1. trigonal WHf2S2Se4 (space group No. 156), uniaxially strained by -1.2% along [1-100]: rev-vdW-DF2 volume per atom 22.8 Å^3/atom